Calculated properties

* SnGeSi [#164], P atom occupying a Si lattice site (PSi), 25% P: GGA-PBEsol lattice constant a 4.191 Å, lattice constant c 9.972 Å, mean distance from the doped site to its 4 nearest neighbours 2.421 Å, change in volume per atom -0.576 %
* MgSnN2 [#160]: GGA-PBE lattice constant a 3.439 Å, lattice constant c 16.96 Å, density 4.903 g/cm³, mean distance to the nearest neighbour 2.065 Å, mean distance from Sn to its 4 nearest neighbours 2.123 Å